Calculated properties

When Al3In2NAs3Sb (Cm) is calculated with PET-OMAD-S (machine-learned potential), the shear modulus (Hill average) is 31.97 GPa, the Young's modulus (Hill average) is 82.77 GPa, the highest zone-centre vibration of the computed cell is 607.3 cm⁻¹, the energy of mixing from Al5NAs3Sb and In5NAs3Sb in the Cm structure is 6.632 meV/atom, the Poisson's ratio (Hill average) is 0.294 and the longitudinal speed of sound in a polycrystal is 4.702 km/s.